Simulation summary

compound	symmetry	functional	result
RuRh2Pd2	P-3m1	r²SCAN	plasma frequency 6.71 eV; rms Fermi velocity 4.75 ×10⁵ m/s; resistivity times mean free path 5.64 ×10⁻¹⁶ Ω m²; lowest plasma frequency 4.40 eV; highest plasma frequency 7.61 eV; resistivity times mean free path along best axis 4.36 ×10⁻¹⁶ Ω m²
HfZr4Co5	P4/mmm	r²SCAN	plasma frequency 4.56 eV; rms Fermi velocity 5.14 ×10⁵ m/s; resistivity times mean free path 12.8 ×10⁻¹⁶ Ω m²; lowest plasma frequency 4.08 eV; highest plasma frequency 4.78 eV; resistivity times mean free path along best axis 11.7 ×10⁻¹⁶ Ω m²
La4Ni2In3	P2/m, monoclinic	r²SCAN	plasma frequency 2.72 eV; rms Fermi velocity 3.15 ×10⁵ m/s; resistivity times mean free path 23.2 ×10⁻¹⁶ Ω m²; lowest plasma frequency 1.99 eV; highest plasma frequency 3.39 eV; resistivity times mean free path along best axis 16.6 ×10⁻¹⁶ Ω m²
ScZrCoRh	F-43m	r²SCAN	plasma frequency 4.07 eV; rms Fermi velocity 5.37 ×10⁵ m/s; resistivity times mean free path 16.6 ×10⁻¹⁶ Ω m²; spin polarisation of current 88 %
MgRhB	P6222	r²SCAN	plasma frequency 2.05 eV; rms Fermi velocity 3.00 ×10⁵ m/s; resistivity times mean free path 37.2 ×10⁻¹⁶ Ω m²; lowest plasma frequency 1.69 eV; highest plasma frequency 2.21 eV; resistivity times mean free path along best axis 31.2 ×10⁻¹⁶ Ω m²
MgFeIr6	P4/mmm, tetragonal	r²SCAN	plasma frequency 4.50 eV; rms Fermi velocity 3.74 ×10⁵ m/s; resistivity times mean free path 10.4 ×10⁻¹⁶ Ω m²; lowest plasma frequency 4.45 eV; highest plasma frequency 4.61 eV; resistivity times mean free path along best axis 10.0 ×10⁻¹⁶ Ω m²
Mn5Rh6As	Immm	r²SCAN	plasma frequency 3.34 eV; rms Fermi velocity 3.44 ×10⁵ m/s; resistivity times mean free path 17.1 ×10⁻¹⁶ Ω m²; lowest plasma frequency 2.83 eV; highest plasma frequency 3.62 eV; resistivity times mean free path along best axis 15.4 ×10⁻¹⁶ Ω m²
PaPdPN	P4/nmm, tetragonal	r²SCAN	plasma frequency 2.56 eV; rms Fermi velocity 2.08 ×10⁵ m/s; resistivity times mean free path 16.9 ×10⁻¹⁶ Ω m²; lowest plasma frequency 1.37 eV; highest plasma frequency 2.98 eV; resistivity times mean free path along best axis 12.4 ×10⁻¹⁶ Ω m²
Ta2RhTe6	C2/m, monoclinic	r²SCAN+rVV10	plasma frequency 2.83 eV; rms Fermi velocity 4.36 ×10⁵ m/s; resistivity times mean free path 27.7 ×10⁻¹⁶ Ω m²; lowest plasma frequency 1.73 eV; highest plasma frequency 3.98 eV; resistivity times mean free path along best axis 14.4 ×10⁻¹⁶ Ω m²
Pd5AuP2	Immm, orthorhombic	r²SCAN	plasma frequency 4.00 eV; rms Fermi velocity 4.85 ×10⁵ m/s; resistivity times mean free path 16.7 ×10⁻¹⁶ Ω m²; lowest plasma frequency 3.92 eV; highest plasma frequency 4.13 eV; resistivity times mean free path along best axis 15.0 ×10⁻¹⁶ Ω m²
ZrCoPtIn	F-43m, cubic	r²SCAN	plasma frequency 2.83 eV; rms Fermi velocity 4.39 ×10⁵ m/s; resistivity times mean free path 27.4 ×10⁻¹⁶ Ω m²
Mo4Zn5	I4/mmm	r²SCAN	plasma frequency 3.52 eV; rms Fermi velocity 5.20 ×10⁵ m/s; resistivity times mean free path 21.6 ×10⁻¹⁶ Ω m²; lowest plasma frequency 2.90 eV; highest plasma frequency 4.51 eV; resistivity times mean free path along best axis 13.6 ×10⁻¹⁶ Ω m²
Ba2Ga3Al4Si	P-4m2	r²SCAN	plasma frequency 4.56 eV; rms Fermi velocity 8.66 ×10⁵ m/s; resistivity times mean free path 22.4 ×10⁻¹⁶ Ω m²; lowest plasma frequency 1.67 eV; highest plasma frequency 5.46 eV; resistivity times mean free path along best axis 16.1 ×10⁻¹⁶ Ω m²
SrLaAgZn	F-43m, cubic	r²SCAN	plasma frequency 4.09 eV; rms Fermi velocity 4.89 ×10⁵ m/s; resistivity times mean free path 15.5 ×10⁻¹⁶ Ω m²
YPdAgSi2	I-4m2	r²SCAN	plasma frequency 5.40 eV; rms Fermi velocity 8.22 ×10⁵ m/s; resistivity times mean free path 14.2 ×10⁻¹⁶ Ω m²; lowest plasma frequency 4.86 eV; highest plasma frequency 6.34 eV; resistivity times mean free path along best axis 10.4 ×10⁻¹⁶ Ω m²
Ca2RhPd3Ga4	P-4m2, tetragonal	r²SCAN	plasma frequency 4.56 eV; rms Fermi velocity 6.25 ×10⁵ m/s; resistivity times mean free path 15.7 ×10⁻¹⁶ Ω m²; lowest plasma frequency 4.20 eV; highest plasma frequency 4.74 eV; resistivity times mean free path along best axis 14.1 ×10⁻¹⁶ Ω m²